{"compound": "Sr2Cu(BO3)2", "space_group": "P21/c", "method": "DFT (r2SCAN)", "rms displacement at 298 K (Sr, a) [Å]": 0.097, "rms displacement at 298 K (Sr, b) [Å]": 0.083, "rms displacement at 298 K (Sr, c) [Å]": 0.088, "rms displacement at 298 K (Cu, a) [Å]": 0.090, "rms displacement at 298 K (Cu, b) [Å]": 0.073, "rms displacement at 298 K (Cu, c) [Å]": 0.079}
{"compound": "barium hafnium titanium oxide (Ba3Hf2TiO9)", "space_group": "P-3m1", "method": "DFT (r2SCAN)", "rms displacement at 298 K (Ba, c) [Å]": 0.076, "rms displacement at 298 K (Ba, perpendicular to c) [Å]": 0.075, "rms displacement at 298 K (Hf, c) [Å]": 0.052, "rms displacement at 298 K (Hf, perpendicular to c) [Å]": 0.053, "rms displacement at 298 K (Ti, c) [Å]": 0.064, "rms displacement at 298 K (Ti, perpendicular to c) [Å]": 0.063}
{"compound": "AmI2", "space_group": "P21/c", "method": "r²SCAN+rVV10", "rms displacement at 298 K (Am, a) [Å]": 0.147, "rms displacement at 298 K (Am, b) [Å]": 0.122, "rms displacement at 298 K (Am, c) [Å]": 0.138, "rms displacement at 298 K (I, a) [Å]": 0.150, "rms displacement at 298 K (I, b) [Å]": 0.139, "rms displacement at 298 K (I, c) [Å]": 0.147}
{"compound": "PdSiSe3", "space_group": "C2/m", "method": "r²SCAN+rVV10", "rms displacement at 298 K (Pd, a) [Å]": 0.138, "rms displacement at 298 K (Pd, b) [Å]": 0.087, "rms displacement at 298 K (Pd, c) [Å]": 0.113, "rms displacement at 298 K (Si, a) [Å]": 0.142, "rms displacement at 298 K (Si, b) [Å]": 0.089, "rms displacement at 298 K (Si, c) [Å]": 0.116}
{"compound": "strontium tin oxide (Sr2SnO4)", "space_group": "P42/ncm", "method": "DFT (r2SCAN)", "rms displacement at 298 K (Sr, c) [Å]": 0.070, "rms displacement at 298 K (Sr, perpendicular to c) [Å]": 0.091, "rms displacement at 298 K (Sn, c) [Å]": 0.063, "rms displacement at 298 K (Sn, perpendicular to c) [Å]": 0.055, "rms displacement at 298 K (O, c) [Å]": 0.098, "rms displacement at 298 K (O, perpendicular to c) [Å]": 0.103}
{"compound": "SiTe2", "space_group": "P21/c", "method": "r²SCAN+rVV10", "rms displacement at 298 K (Si, a) [Å]": 0.150, "rms displacement at 298 K (Si, b) [Å]": 0.134, "rms displacement at 298 K (Si, c) [Å]": 0.126, "rms displacement at 298 K (Te, a) [Å]": 0.159, "rms displacement at 298 K (Te, b) [Å]": 0.142, "rms displacement at 298 K (Te, c) [Å]": 0.148}
{"compound": "Th2N2S", "space_group": "P-3m1", "method": "DFT (r2SCAN)", "rms displacement at 298 K (Th, c) [Å]": 0.059, "rms displacement at 298 K (Th, perpendicular to c) [Å]": 0.060, "rms displacement at 298 K (N, c) [Å]": 0.074, "rms displacement at 298 K (N, perpendicular to c) [Å]": 0.076, "rms displacement at 298 K (S, c) [Å]": 0.076, "rms displacement at 298 K (S, perpendicular to c) [Å]": 0.083}
{"compound": "orthorhombic MnGeN2", "method": "DFT (r2SCAN)", "rms displacement at 298 K (N, a) [Å]": 0.071, "rms displacement at 298 K (N, b) [Å]": 0.069, "rms displacement at 298 K (N, c) [Å]": 0.070}
{"compound": "LiLa2HO3", "space_group": "Immm", "method": "DFT (r2SCAN)", "rms displacement at 298 K (O, a) [Å]": 0.097, "rms displacement at 298 K (O, b) [Å]": 0.088, "rms displacement at 298 K (O, c) [Å]": 0.083, "rms displacement at 298 K (H, a) [Å]": 0.120, "rms displacement at 298 K (H, b) [Å]": 0.140, "rms displacement at 298 K (H, c) [Å]": 0.167}
{"compound": "hexagonal Ga2S3", "method": "DFT (r2SCAN)", "rms displacement at 298 K (Ga, c) [Å]": 0.099, "rms displacement at 298 K (Ga, perpendicular to c) [Å]": 0.102, "rms displacement at 298 K (S, c) [Å]": 0.106, "rms displacement at 298 K (S, perpendicular to c) [Å]": 0.107}
{"compound": "SrCaTi2O6", "space_group": "Pmc21", "method": "DFT (r2SCAN)", "rms displacement at 298 K (Sr, a) [Å]": 0.079, "rms displacement at 298 K (Sr, b) [Å]": 0.078, "rms displacement at 298 K (Sr, c) [Å]": 0.082, "rms displacement at 298 K (Ca, a) [Å]": 0.092, "rms displacement at 298 K (Ca, b) [Å]": 0.092, "rms displacement at 298 K (Ca, c) [Å]": 0.091}
{"compound": "ZrPdSi", "space_group": "Pnma", "method": "DFT (r2SCAN)", "rms displacement at 298 K (Zr, a) [Å]": 0.059, "rms displacement at 298 K (Zr, b) [Å]": 0.064, "rms displacement at 298 K (Zr, c) [Å]": 0.060, "rms displacement at 298 K (Pd, a) [Å]": 0.067, "rms displacement at 298 K (Pd, b) [Å]": 0.066, "rms displacement at 298 K (Pd, c) [Å]": 0.065}
{"compound": "Nd4Si2O7Se3", "space_group": "I41/amd", "method": "DFT (r2SCAN)", "rms displacement at 298 K (Se, c) [Å]": 0.096, "rms displacement at 298 K (Se, perpendicular to c) [Å]": 0.098}
{"compound": "BaSeO4", "space_group": "I41/a", "method": "DFT (r2SCAN)", "rms displacement at 298 K (Ba, c) [Å]": 0.095, "rms displacement at 298 K (Ba, perpendicular to c) [Å]": 0.119, "rms displacement at 298 K (Se, c) [Å]": 0.098, "rms displacement at 298 K (Se, perpendicular to c) [Å]": 0.100, "rms displacement at 298 K (O, c) [Å]": 0.136, "rms displacement at 298 K (O, perpendicular to c) [Å]": 0.144}
{"compound": "CrTiVSe4", "space_group": "Cm", "method": "DFT (r2SCAN)", "rms displacement at 298 K (Cr, a) [Å]": 0.082, "rms displacement at 298 K (Cr, b) [Å]": 0.076, "rms displacement at 298 K (Cr, c) [Å]": 0.079, "rms displacement at 298 K (Ti, a) [Å]": 0.081, "rms displacement at 298 K (Ti, b) [Å]": 0.101, "rms displacement at 298 K (Ti, c) [Å]": 0.083}
{"compound": "Zn4InGaO7", "space_group": "P63/mmc", "method": "DFT (r2SCAN)", "rms displacement at 298 K (Zn, c) [Å]": 0.082, "rms displacement at 298 K (Zn, perpendicular to c) [Å]": 0.083, "rms displacement at 298 K (In, c) [Å]": 0.083, "rms displacement at 298 K (In, perpendicular to c) [Å]": 0.061, "rms displacement at 298 K (Ga, c) [Å]": 0.075, "rms displacement at 298 K (Ga, perpendicular to c) [Å]": 0.064}
{"compound": "BaNi2Al9 intermetallic", "space_group": "P6/mmm", "method": "DFT (r2SCAN)", "rms displacement at 298 K (Ba, c) [Å]": 0.085, "rms displacement at 298 K (Ba, perpendicular to c) [Å]": 0.114, "rms displacement at 298 K (Ni, c) [Å]": 0.072, "rms displacement at 298 K (Ni, perpendicular to c) [Å]": 0.069, "rms displacement at 298 K (Al, c) [Å]": 0.087, "rms displacement at 298 K (Al, perpendicular to c) [Å]": 0.093}
{"compound": "BaSiTeO6", "space_group": "P-31c", "method": "DFT (r2SCAN)", "rms displacement at 298 K (O, c) [Å]": 0.088, "rms displacement at 298 K (O, perpendicular to c) [Å]": 0.079}
{"compound": "ScAlTeO6", "space_group": "P-31c", "method": "DFT (r2SCAN)", "rms displacement at 298 K (Sc, c) [Å]": 0.060, "rms displacement at 298 K (Sc, perpendicular to c) [Å]": 0.065, "rms displacement at 298 K (Al, c) [Å]": 0.069, "rms displacement at 298 K (Al, perpendicular to c) [Å]": 0.056, "rms displacement at 298 K (Te, c) [Å]": 0.055, "rms displacement at 298 K (Te, perpendicular to c) [Å]": 0.047}
{"compound": "perovskite LaErO3", "method": "DFT (r2SCAN)", "rms displacement at 298 K (La, a) [Å]": 0.073, "rms displacement at 298 K (La, b) [Å]": 0.088, "rms displacement at 298 K (La, c) [Å]": 0.078, "rms displacement at 298 K (Er, a) [Å]": 0.063, "rms displacement at 298 K (Er, b) [Å]": 0.065, "rms displacement at 298 K (Er, c) [Å]": 0.064}
{"compound": "kesterite Ag2ZnSiSe4", "method": "DFT (r2SCAN)", "rms displacement at 298 K (Se, c) [Å]": 0.139, "rms displacement at 298 K (Se, perpendicular to c) [Å]": 0.121}
{"compound": "Ho2Si2O7", "space_group": "Pnma", "method": "DFT (r2SCAN)", "rms displacement at 298 K (O, a) [Å]": 0.083, "rms displacement at 298 K (O, b) [Å]": 0.082, "rms displacement at 298 K (O, c) [Å]": 0.081}
{"compound": "silver titanium telluride (Ag4TiTe4)", "space_group": "I-42m", "method": "r²SCAN+rVV10", "rms displacement at 298 K (Ag, c) [Å]": 0.177, "rms displacement at 298 K (Ag, perpendicular to c) [Å]": 0.177, "rms displacement at 298 K (Ti, c) [Å]": 0.110, "rms displacement at 298 K (Ti, perpendicular to c) [Å]": 0.107, "rms displacement at 298 K (Te, c) [Å]": 0.154, "rms displacement at 298 K (Te, perpendicular to c) [Å]": 0.148}
{"compound": "Ba2CoGe2O7", "space_group": "P-421m", "method": "r²SCAN+U", "rms displacement at 298 K (O, c) [Å]": 0.095, "rms displacement at 298 K (O, perpendicular to c) [Å]": 0.111}
{"compound": "InTeI", "space_group": "P21/c", "method": "r²SCAN+rVV10", "rms displacement at 298 K (In, a) [Å]": 0.194, "rms displacement at 298 K (In, b) [Å]": 0.139, "rms displacement at 298 K (In, c) [Å]": 0.144, "rms displacement at 298 K (Te, a) [Å]": 0.166, "rms displacement at 298 K (Te, b) [Å]": 0.150, "rms displacement at 298 K (Te, c) [Å]": 0.142}
{"compound": "ZnC2O4N4H6", "space_group": "Pc", "method": "r²SCAN+rVV10", "rms displacement at 298 K (O, a) [Å]": 0.147, "rms displacement at 298 K (O, b) [Å]": 0.139, "rms displacement at 298 K (O, c) [Å]": 0.131, "rms displacement at 298 K (N, a) [Å]": 0.130, "rms displacement at 298 K (N, b) [Å]": 0.118, "rms displacement at 298 K (N, c) [Å]": 0.133}
{"compound": "SrCa5Te6", "space_group": "C2/m", "method": "r²SCAN+rVV10", "rms displacement at 298 K (Sr, a) [Å]": 0.105, "rms displacement at 298 K (Sr, b) [Å]": 0.105, "rms displacement at 298 K (Sr, c) [Å]": 0.105, "rms displacement at 298 K (Ca, a) [Å]": 0.111, "rms displacement at 298 K (Ca, b) [Å]": 0.111, "rms displacement at 298 K (Ca, c) [Å]": 0.111}
{"compound": "lead zirconium oxide (PbZr3O8)", "space_group": "I-42m", "method": "DFT (r2SCAN)", "rms displacement at 298 K (Pb, c) [Å]": 0.091, "rms displacement at 298 K (Pb, perpendicular to c) [Å]": 0.068, "rms displacement at 298 K (Zr, c) [Å]": 0.066, "rms displacement at 298 K (Zr, perpendicular to c) [Å]": 0.070, "rms displacement at 298 K (O, c) [Å]": 0.076, "rms displacement at 298 K (O, perpendicular to c) [Å]": 0.099}
{"compound": "Sr2SnO2S2", "space_group": "C2/m", "method": "DFT (r2SCAN)", "rms displacement at 298 K (O, a) [Å]": 0.078, "rms displacement at 298 K (O, b) [Å]": 0.095, "rms displacement at 298 K (O, c) [Å]": 0.100, "rms displacement at 298 K (S, a) [Å]": 0.109, "rms displacement at 298 K (S, b) [Å]": 0.097, "rms displacement at 298 K (S, c) [Å]": 0.090}
{"compound": "zinc indium gallium oxide (ZnInGaO4)", "space_group": "Cmcm", "method": "DFT (r2SCAN)", "rms displacement at 298 K (Zn, a) [Å]": 0.103, "rms displacement at 298 K (Zn, b) [Å]": 0.073, "rms displacement at 298 K (Zn, c) [Å]": 0.079, "rms displacement at 298 K (In, a) [Å]": 0.072, "rms displacement at 298 K (In, b) [Å]": 0.065, "rms displacement at 298 K (In, c) [Å]": 0.061}
{"compound": "tantalum iridium indium antimonide (Ta2Ir2InSb)", "space_group": "I-42d", "method": "DFT (r2SCAN)", "rms displacement at 298 K (Sb, c) [Å]": 0.061, "rms displacement at 298 K (Sb, perpendicular to c) [Å]": 0.060}
{"compound": "alpha-Mg2V2O7", "method": "DFT (r2SCAN)", "rms displacement at 298 K (Mg, a) [Å]": 0.080, "rms displacement at 298 K (Mg, b) [Å]": 0.078, "rms displacement at 298 K (Mg, c) [Å]": 0.076, "rms displacement at 298 K (V, a) [Å]": 0.067, "rms displacement at 298 K (V, b) [Å]": 0.063, "rms displacement at 298 K (V, c) [Å]": 0.068}